DFT results

| compound | space group | functional | θD from elastic constants [K] |
|---|---|---|---|
| In3PAsSb | Pm | GGA-PBEsol | 232.7 |
| YRu2BP | Cmcm | GGA-PBEsol | 434.4 |